Simulation summary

| Formula | Functional | Remark | Adsorbate Ta–N bond length [Å] |
|---|---|---|---|
| adsorbed Ta(HBr)NBr3 species on the N-terminated (10-11) facet of ε-phase TaN | rev-vdW-DF2 | some starts fell apart, so it may be short-lived | 1.86 |